Calculated properties

| crystal | symmetry | case | theory | calculated bandgap energy [eV] |
|---|---|---|---|---|
| CuInxAl1−xTe2 (x = 0.5) | I-42d, no. 122 | random solid solution | HSE06 hybrid DFT | 1.56 |